Task: estimate the rev-vdW-DF2 result for the band of the Si-Cl stretch of Cl bonded to Si (one mode per cell) at the reacting site before the step H(g) + Cl* → HCl(g) (at a surface Si atom) on Cl-terminated Si(001)-(2×1) (cell covering 2.4 square nanometres) (remark: not checked against measurements).
Answer: out-of-plane IR intensity per cell 12 km/mol

Task: estimate the DFT (PBEsol) result for the band of the bend of CH bonded to two C (mixed with the rock of CH3 bonded to O; the 2nd highest in wavenumber of 7 such; 2 modes per cell) at the reacting site after the step O-H* + SiPh(OMe)3 → O-SiPh(OMe)2* + MeOH on (101)-oriented alpha-cristobalite SiO<sub>2</sub> with 4.9 Q3 Si-OH surface sites per nm² (cell covering 1.6 square nanometres) (remark: not checked against measurements; the product may have lower forms).
Answer: out-of-plane IR intensity per cell 6.0 km/mol